At the PBEsol ΔSCF on r2SCAN+rVV10 geometries level, a Cl atom (in CH3Cl3MoO; bonded to Mo; accepting an H bond from O; one of 3 alike) of the adsorbed product of the step O-MoCl4* + MeOH → O-MoCl3(OMe)* + HCl (earlier: MoCl5 binds at O-H and loses Cl as HCl) on silanol-terminated SiO2 (α-cristobalite, (101) face) with 4.9 single ≡Si–OH sites per nm² (0.61 nm⁻² coverage) (remark: not checked against measurements; the product may have lower forms) shows a Cl 2p3/2 XPS chemical shift referenced to the Cl atom bonded to H in the free HCl molecule of -2.91 eV.
According to HSE06 (relaxed in HSE06), substitutional N on the O site in amorphous In-Zn-O (In:Zn = 1:2) (at the oxygen position bound to zinc at 1.92, 1.99 and 2.08 Å and to indium at 2.10 Å before defect formation) (remark: a learned potential made the glass; not checked against measurements, and a related check on crystals missed; the RPA puts such levels lower in energy; one site in one model) has a transition level (+/-) below Ec of 0.41 eV.
According to ωB97M-V//PBE0-D3(BJ), the gas-phase reaction Al(CH3CH(CH2)CH3)Cl2 → AlCl2 + CH3CH(CH2)CH3 (remark: not checked against measurements) has a ΔrH(298 K) of 343.1 kJ/mol.
According to DFT-r2SCAN, an oxygen vacancy (V_O) in the vicinity of the β-Ga2O3(-201)/amorphous SiO2 interface (1.0 Å into the β-Ga2O3 from interface 1, total charge 0, reaction: the O vacancy + H2 → 2 H on its cations) (remark: one path at one site in one model; a lower spin state wasn't relaxed; not checked against measurements) has an initial-state energy on the reaction path, measured from the bare neutral site and isolated H2 of 2.24 eV and a ΔEFS vs. neutral site + H2(g) of -1.28 eV.
At the DFT-PBEsol level, wurtzite AlN:Y with 8.33% cation substitution and Y columns running along the c axis (supercell of Al44Y4N48, σij = 0 for all components) (remark: the same calculation in r2SCAN+rVV10 missed its lab check) shows an optical dielectric constant normal to the c-axis of 4.87 and an electronic dielectric constant along [0001] of 4.98.
At the optB88-vdW//r2SCAN+rVV10 level, the reaction NH2* + aniline → NHPh* + NH3 on a-Si2N2O with NH2, OH and NH surface densities of 1.7, 3.4 and 3.4 nm⁻² (1.18 nm² of surface per supercell) (remark: not checked against measurements; its edge-sharing tetrahedra may be unusually reactive; one patch of a glass that a learned potential made; the slab has a lower form) shows an energy of the adsorbed products relative to the separated reactants of -0.72 eV, a net reaction energy with reactants and products at infinite separation of -0.29 eV and an energy cost of desorbing the volatile by-product of 0.43 eV.
According to HSE06 on r2SCAN geometries, an O atom (bonded to 2 In and 1 Zn; 3.04 Å from the defect) (the lower in coupling of 2 such) at an O vacancy holding one H (charge +1; as H on metal; the missing O was bonded to 3 In and 1 Zn; nearest metals In at 1.8 Å, In at 2.5 Å, In at 2.8 Å, In at 2.9 Å and Zn at 3.0 Å) in amorphous InGaZnO4 of low density (5.53 g/cm³) (remark: such values missed their lab check; a learned potential made the glass) has a ¹⁷O quadrupole coupling constant (C_Q) of 5.59 MHz.
According to PBE0-D3(BJ), gaseous Li(allyl) has a molecular dipole moment of 3.71 D, an ε_HOMO of -4.83 eV, a calculated HOMO/LUMO gap, ΔEH-L of 3.92 eV, an E_ZPVE of 181.0 kJ/mol, a standard molar entropy at 298 K of 276 J/(mol K) and a calculated harmonic wavenumber of the strongest IR absorption band of 1574 cm⁻¹.
According to RPBE//rev-vdW-DF2, the surface step CH2CCHCCH* + O* → CHCCHCCH* + OH* on the (110) face of molybdenum (remark: not checked against measurements) has a ΔrE for separately adsorbed species of 0.44 eV.
According to PBEsol on r2SCAN geometries, the model's 7 O atoms bonded to three Mo and one Al in the amorphous Al2O3 in a stack of Mo(110)/a-Al2O3/Mo(110) (remark: atoms' shifts narrowly missed their lab check; one small model of the interface; the stack has a lower, rebuilt form; the shift's zero is unsure by a few tenths of an eV) has a mean O 1s initial-state CLS with respect to the average line position 3–5.5 Å from the metal in a-Al2O3 of 0.81 eV, a minimum initial-state O 1s core-level shift relative to the mean line in amorphous Al2O3 3 to 5.5 Å from the metal of 0.56 eV and an upper end of the range of initial-state O 1s XPS shifts relative to the mean line 3 to 5.5 Å away from the metal in amorphous Al2O3 of 0.92 eV.
At the LAK on r2SCAN geometries level, an O atom (bonded to 3 In and 1 Ga; 3.18 Å from the defect) at interstitial H (charge -1; as H on metal; nearest metals In at 1.8 Å, Ga at 2.1 Å, In at 2.3 Å, Ga at 3.3 Å and In at 3.4 Å) in amorphous oxide of In and Ga in the atomic ratio 1:1 (remark: such values missed their lab check; a learned potential made the glass; usually not the lowest form at this charge) shows a ¹⁷O quadrupole coupling constant (C_Q) of 2.45 MHz.
According to DFT-r2SCAN, TiN/NiSi(010) interface with a thin melt-quenched TiN layer on MnP-type NiSi (layer with 44 atoms nm⁻², mean of 2 structures, cell cross-section 114 Å²) (remark: not checked against measurements; a learned potential made the layer; so thin a layer can crystallize, which makes the result depend on the cell; a lower electronic state was found but not used) has a fraction of reflected electrons with conserved in-plane wavevector of 0.39 and a R_inter (fraction of electrons reflected into another band) of 0.57.
According to DFT-r2SCAN, substitutional Nb (Nb_{Ge}) in germanium (M_tot = 1 μ_B at q = 0, M_tot = 2 μ_B at q = -1) (remark: one charge would lose its carrier to a band; such values missed their lab check) has an E(q = 0, Req of q = -1) − E(q = 0, Req of q = 0) of 0.03 eV, a Huang–Rhys factor in charge state 0, starting from the geometry of charge state -1 of 1.8, an energy of the effective phonon mode at charge 0, 1D configuration coordinate for the 0/-1 transition of 15 meV, an E(q = -1, Req of q = 0) − E(q = -1, Req of q = -1) of 0.03 eV, a Huang–Rhys factor in charge state -1, starting from the geometry of charge state 0 of 1.8 and an energy of the effective phonon mode at charge -1, 1D configuration coordinate for the 0/-1 transition of 16 meV.
At the ωB97M-V//ωB97X-D3(BJ) level, the removal of one hydrogen atom from an isolated CH2FCHF molecule to leave CH2FCF (parent molecule: 1,2-difluoroethyl radical) (remark: not checked against measurements) shows a BDE at 0 K of 3.75 eV.
At the r2SCAN+rVV10 level, monoclinic P21/c ZrO2 with uncompensated V_O on 1.56% of the O sites (supercell of Zr32O63, σij = 0 for all components) shows a mean Born charge of zirconium of 5.26 e and a mean Born charge of oxygen of -2.67 e.
At the DFT-HSE06 level, the Ge–vacancy complex (Ge_{Al}–V_{Al}) in α-alumina [R-3c] (charge +1, spin 3/2, about C3 symmetry, nucleus: Al with 6 O at 1.79 to 2.04 Å, 1.94 Å from the atom with the most spin, mean of 3 alike) (remark: a state with opposed spins is lower; the ground state is unsure; the isotropic part lacks core polarization) shows an isotropic ²⁷Al HFCC of -5.54 MHz and an axial part b of the aluminum-27 hyperfine interaction (A∥ = A_iso + 2b) of 0.47 MHz.
According to HSE06-D3(BJ)//r2SCAN+rVV10, MoCl5 adsorbed on a full inhibitor layer of aniline (bound by aniline + OH* → C6H6N* + H2O; 2.3 per nm²), less one molecule per cell, on hydroxylated m-ZrO2(-111) surface (4.5 bridging OH/nm²) (1.33 nm² of surface per supercell) (remark: not checked against measurements; includes a rearrangement of the surface) has an E_ads of the molecule (negative = bound) of -3.26 eV.
According to r2SCAN-D4/SMD//B3LYP-D4, the aqueous cleavage of the Si-Si bond of SiF-Si under the dimer of a nine-atom cage cut from Si(100) and capped with H (a cluster model of silicon) by HF2⁻ (3 further explicit waters, etchant at 1 mol/L, associative path) (remark: this method missed its lab check; in ωB97M-V/SMD it lies below a neighboring minimum, so is no barrier from that side) has a Gibbs energy ΔG of the 2-fold H-transfer transition state TS4 referenced to the separate reactants at 25 °C of 37.4 kJ/mol.
According to rev-vdW-DF2//r2SCAN+rVV10, the reaction Ru(tmm)(CO)3 → Ru(tmm)(CO)2* + CO* (Ru(tmm)(CO)3 = tricarbonyl(trimethylenemethane)ruthenium) at a full inhibitor layer of ethanethiol (bound by EtSH → C2H5S* + ½ H2; 5.0 per nm²) on TiN(100) (clean surface) (1.78 nm² of surface per supercell) (remark: not checked against measurements; a higher saddle may lie on the way; from a constrained structure, not a true saddle; its electronic state is in doubt) has a transition-state energy relative to the adsorbed state of 1.99 eV.
According to CCSD(T)//ωB97X-D3(BJ), the gas-phase dissociation MoMeCl → MoCl + CH3 (remark: not checked against measurements) has a BDE at 0 K of 2.31 eV.
According to spin-polarized r2SCAN+rVV10 on geometries relaxed without spin, a shorted capacitor of polar (Pca21) Hf0.5Zr0.5O2 (111) between Ru(0001) electrodes (6 cation planes thick, ordered alloy, hcp Ru strained to fit the film, abrupt single-domain model, polarization counted from cubic fluorite, polarized from bottom to top, with one O vacancy just above cation plane 4 from the bottom (by its place in the cubic fluorite), on a site that is threefold in the bulk, one per 45 Å², neutral cell) (remark: not checked against measurements; an energy is sensitive to spin) has a vacancy formation energy E_f (O2 reference at 0 K, no correction) of 6.34 eV.
At the HSE06-D3(BJ)//r2SCAN+rVV10 level, a neutral In atom on Si's site in H/Si(110) (simulation box cross-sectional area: 1.25 nm2) (remark: r2SCAN+rVV10 missed its lab check; its electronic state is in doubt) shows a segregation energy from the sixth atomic layer to the top atomic layer (negative if favourable) of 0.13 eV, a segregation energy from the sixth atomic layer to the second atomic layer (negative if favourable) of -0.12 eV, a segregation energy from the sixth atomic layer to the third atomic layer (negative if favourable) of -0.02 eV, a segregation energy from the sixth atomic layer to the fourth atomic layer (negative if favourable) of -0.02 eV and a segregation energy from the sixth atomic layer to the top atomic layer, with that site's H gone to the gas as ½ H2 (negative if favourable) of -0.67 eV.
At the HSE06 + transition-state theory with r2SCAN prefactors level, H_i defect in amorphous In-Ga-Zn oxide, cation ratio In:Ga:Zn = 1:3:2 (168-atom model no. 4) (remark: a learned potential made the glass; the activation energy is too high, to judge by measurements) shows a lg(D / cm² s⁻¹) at 100 °C for q = +1 of -18.3, a lg(D / cm² s⁻¹) at 200 °C for q = +1 of -14.7, a lg(D / cm² s⁻¹) at 300 °C for q = +1 of -12.4 and a lg(D / cm² s⁻¹) at 400 °C for q = +1 of -10.8.
At the HSE06-D3(BJ)//r2SCAN+rVV10 level, the reaction N-H* + ZrCp(NMe2)3 → N-Zr(C5H5)(NMe2)2* + HNMe2 (first ligand exchange) on β-Si3N4(0001) surface with 6.0 NH2/nm² and 6.0 NH/nm² (slab model with a 1.50 nm² lateral cell) (remark: r2SCAN+rVV10 missed its lab check on barriers; includes a rearrangement after desorption) shows an overall barrier height, largest energy difference between any state and a later, higher one, counting desorption of 1.10 eV.